Task: estimate the r2SCAN result for gallium aluminum phosphide (Ga3Al5P8) (R3m, No. 160).
Answer: softest optical mode frequency at q = 0 (negative if unstable) 45.88 1/cm, lattice thermal conductivity at 300 K, averaged over x, y and z 44.88 W/m-K, lattice thermal conductivity perpendicular to the c axis at 300 K 52.77 W/m-K, κL along the c axis at 300 K 29.11 W/m-K and average κL at 300 K (isotopically pure) 45.78 W/m-K

Q: What does HSE12 give for cesium potassium bromide (CsKBr2) (R-3m, No. 166) (P = 1 GPa)?
A: The calculated lowest direct bandgap is 5.948 eV.

Q: What does HSE06 give for TaNbAsP (Pmm2)?
A: The E_form is -0.97 eV per atom.

Q: What does MACE-MPA-0 (machine-learned potential) give for magnesium cadmium zinc telluride (Mg2CdZn3Te6) (P3m1, No. 156) (remark: without LO-TO splitting)?
A: The highest phonon wavenumber at q = 0 (without LO–TO splitting) is 179 1/cm.

Q: What does HSE06 give for AuSnBi (F-43m)?
A: The average Fermi velocity is 7.936 10⁵ m/s, the G_VRH is 5.82 GPa, the modulus of elasticity (Hill average) is 17.00 GPa, the elastic tensor component C11 is 98.42 GPa, the elastic tensor component C12 is 56.23 GPa and the elastic tensor component C44 is 1.46 GPa.

Task: estimate the HISS result for rhodium gallium sulfide (RhGaS) (Pmn21, No. 31) (uniaxially strained by +2% along [010]).
Answer: mean atomic volume 16.1 Å³ per atom

Task: estimate the HSE06 result for AgMn2InTe4 (I-42m) (remark: without LO-TO splitting).
Answer: highest phonon wavenumber at q = 0 (without LO–TO splitting) 184 1/cm

Task: estimate the HSE06 result for CdPtAgAu5 intermetallic (Immm, No. 71).
Answer: calculated electronic band gap 0.00 eV

Q: What does r2SCAN give for barium zirconium sulfide (BaZrS3) (C2/m, No. 12)?
A: The E_form is -2.11 eV per atom.

Task: estimate the HSE12s result for copper selenide (CuSe) (Pmmn, No. 59) (in the unit cell of CuTe).
Answer: calculated electronic band gap 0.00 eV

Q: What does rSCAN give for RbBaHgBi intermetallic (F-43m, No. 216)?
A: The calculated lowest direct bandgap is 1.226 eV.

Q: What does PBEsol give for titanium zinc arsenide (Ti6ZnAs2) (P-62m, No. 189)?
A: The mean atomic volume is 15.6 Å³ per atom.